## R3m InGaZnO₄ with 25% of the In atoms replaced by Ta (3.1×10²¹ cm⁻³), crystal with separate Ga and Zn layers, neutral dopants in a periodic supercell, undoped r2SCAN lattice parameters, without SOC
LAK on r2SCAN geometries results
remark: not checked against measurements
proportion of the CBM wavefunction residing on Ta: 6.8 %
conduction band edge spin splitting (minority minus majority): 0.118 eV

## β-Ga₂O₃:Ta (C2/m) with [Ta] = 3.2×10²¹ cm⁻³ (8.33% of the Ga sites), neutral dopant in a periodic supercell, site coordinated by 6 O, undoped r2SCAN lattice parameters, without SOC
TASK on r2SCAN geometries results
remark: not checked against measurements; dopant states pin the Fermi level, so the carrier count is an estimate
proportion of the CBM wavefunction residing on Ta: 19 %
conduction band edge spin splitting (minority minus majority): 0.274 eV

## R3m InGaZnO₄ with 25% of the Ga atoms replaced by Ta (3.1×10²¹ cm⁻³), crystal with separate Ga and Zn layers, neutral dopants in a periodic supercell, undoped r2SCAN lattice parameters, without SOC
LAK on r2SCAN geometries results
remark: not checked against measurements; dopant states pin the Fermi level, so the carrier count is an estimate
proportion of the CBM wavefunction residing on Ta: 2.3 %
conduction band edge spin splitting (minority minus majority): 0.038 eV